Calculated properties

| compound | symmetry | system | theory | remark | result |
|---|---|---|---|---|---|
| TaMoCN | P-3m1 | - | r2SCAN+rVV10 | - | density of states within about 0.4 eV of the Fermi level 0.279 states/eV per atom |
| TaMo15 | Pm-3m | neutral V_Mo (site 3 of 4), 32-site supercell, μ_Ta at the Ta-rich limit | DFT (PBEsol) | - | defect formation energy 3.36 eV |
| In7PAs4Sb2 | P1 | neutral P_As (site 4 of 4), 28 atoms per supercell, pure elements as reference | r2SCAN+D4+SOC | doubtful: it includes the strain energy of another functional's geometry | defect formation energy 0.12 eV |
| CdNiF4 | Cmmm | - | r2SCAN+rVV10 | doubtful: it includes the strain energy of another functional's geometry | energy of formation -2.35 eV per atom |
| Cs2PtP2 | C2/c | As_P, 1/12 substitution | SOGGA11 | doubtful: it includes the strain energy of another functional's geometry | substitution energy 0.09 eV |
| VTaC2 | C2/m | - | DFT (PBEsol) | - | density of states within about 0.4 eV of the Fermi level 0.441 states/eV per atom; shear modulus (Hill average) 216.1 GPa; Young's modulus (Hill average) 530.2 GPa; Poisson's ratio (Hill average) 0.227; longitudinal speed of sound in a polycrystal 7.559 km/s; transverse speed of sound in a polycrystal 4.493 km/s |
| KY2MnO5 | Immm | - | optB86b-vdW | - | net moment 0.44 μB per atom |
| ZrCoPt2 | P4/mmm | Cu_Pt, 1/16 substitution | DFT (PBEsol) | - | density of states within about 0.4 eV of the Fermi level 0.621 states/eV per atom; spin polarisation near the Fermi level -49.87 %; net spin moment of the cell 5.505 μB; largest spin moment on one atom 0.765 μB |